First-principles data

DFT-r2SCAN run on N_O + H near the interface of amorphous HfO2 on amorphous InGaZn4O7, d_int = 0.5 Å (in a-InGaZn4O7, from interface #1) (remark: one site in one model; the defect moves or rebonds away from this site; the passivant doesn't stay bonded at the defect; includes a wider rearrangement of the stack; its depth differs with its charge; not checked against measurements) finished: binding energy of H relative to a free H atom (positive if bound), charge state +3 before and after binding = 3.40 eV, H binding energy with EF at midgap of a-InGaZn4O7 (free-atom reference, positive = bound) = 3.40 eV
DFT-HSE06 run on an In dangling bond (backed by two As and one O) with added H near the interface of Al2O3 on In-terminated InAs(001), 0.5 Å into the InAs from interface 2, the lower cation-terminated (001) face of InAs against Al2O3 (remark: one site in one model; a lower structure may be missing; not checked against measurements) finished: binding energy of H relative to a free H atom (positive if bound), charge state 0 before and after binding = 2.46 eV